formula  symmetry  functional  result
Ca3YIn4  P4/mmm  r²SCAN  EFG tensor eigenvalue Vzz for Y 2.83 ×10²¹ V/m²; EFG asymmetry (Y) 0.00
chalcopyrite ZnSiN2  -  HSE  calculated minimum vertical gap between the valence and conduction bands 4.76 eV; calculated Eg (with SOC) 4.58 eV
monoclinic V2CrO6  Pc  r²SCAN+U  site-projected magnetic moment of Cr 2.33 μB
monoclinic PbGeI4  C2/m  r²SCAN+rVV10  calculated band gap 2.34 eV
triclinic SrMo2P3O12  P-1  r²SCAN+U  ratio of bulk to shear moduli (K/G) 1.26; longitudinal sound velocity 5.53 km s⁻¹; transverse speed of sound 3.44 km s⁻¹; average sound speed v_avg 3.79 km s⁻¹; TD 472 K; κph,min 1.2 W/(m K)
monoclinic FeSn2B2O6  C2/m  HSE  calculated minimum vertical gap between the valence and conduction bands 1.96 eV; calculated Eg (with SOC) 1.89 eV
orthorhombic NbClF8  Pcca  r²SCAN+rVV10 shifted to the HSE06 gap  energy at which direct absorption first reaches 1 per micrometre 5.67 eV; calculated absorption onset relative to the band gap 0.12 eV; energy at which direct absorption first reaches 10 per micrometre 6.76 eV; linear absorption coefficient (direct transitions, 589 nm) 0.00 per μm; ideal solar cell efficiency for a 0.5 μm thick absorber with direct absorption only 0.0 %
cubic AuTi3C  Pm-3m  r²SCAN  compression modulus 183 GPa
cubic IrCoHfMg  F-43m  r²SCAN  electron occupation of the 5d subshell per hafnium atom 3.3; occupied Hf 5d band center relative to the Fermi level -2.65 eV; electron occupation of the 3d subshell per cobalt atom 7.9; occupied Co 3d band center relative to the Fermi level -1.59 eV; electron occupation of the 5d subshell per iridium atom 8.2; occupied Ir 5d band center relative to the Fermi level -2.88 eV
alpha-V2Pb3O8  C2  r²SCAN  m* of holes at 5° from the normal to (100) 1.0 m_0; hole effective mass mh* at 5° from [001] 1.6 m_0; effective mass of holes in the b direction 2.5 m_0
trigonal HfAgNaCl6  P-31c  r²SCAN+rVV10  compression modulus 25 GPa
monoclinic HfCu2TeSeS  C2/m  r²SCAN  energy spacing of the two uppermost valence bands 0.55 eV